Simulation summary

compound & space group & functional & result \\
\hline
Ag$_2$InNiF$_8$ & P2/m & r2SCAN+rVV10 & net moment 0.1 μB per atom \\
HfPd$_4$In$_3$ & R$\bar{3}$m & PET-OMAD-S (machine-learned potential) & bulk modulus 135 GPa \\
KNaMnCl$_6$ & P312 & HISS & net moment 0.3 μB per atom \\
In$_4$P$_2$BiSb & Pmm2 & SCAN & energy of formation -0.2 eV per atom \\